* CsScSe₂O₈ (No. 164), with the lattice vectors of ScTlSe₂O₈: mTASK electron effective mass 1.14 m_e
* NbLi₃S₂Se₂ (No. 35), -0.8% (100) biaxial strain: SCAN electron effective mass 1.73 m_e
* InAg₂Br₅ (No. 63): r2SCAN meta-GGA electron effective mass 0.38 m_e
* C₁₀H₈As₃O₆Ta (No. 5): r²SCAN+D3(BJ) electron effective mass 1.08 m_e
* GaPb₂AgS₄ (No. 31): r2SCAN meta-GGA electron effective mass 0.54 m_e
* ordered Mg₀.₂Zn₀.₈S₀.₂Te₀.₈ (No. 119), ε_[110] = +1.5%, uniaxial: DFT (PBEsol) electron effective mass 0.11 m_e
* GaSeBr₇ (No. 7), ε_[100] = -1%, uniaxial: r²SCAN+D3(BJ) electron effective mass 1.58 m_e
* ScAl2GaN4 (Cmmm): HLE16 electron effective mass 0.66 m_e
* AlSiO₃ (No. 162), ε_[11̄00] = -2%, uniaxial: r2SCAN meta-GGA electron effective mass 2.40 m_e
* tin(II) oxide (No. 87): r²SCAN+rVV10 electron effective mass 0.65 m_e
* scheelite-type yttrium vanadate: r2SCAN meta-GGA (remark: doubtful) electron effective mass 3.17 m_e
* NiPbC₂O₆ (No. 166), at 2.5 GPa: DFT (PBEsol) (remark: doubtful) electron effective mass 1.66 m_e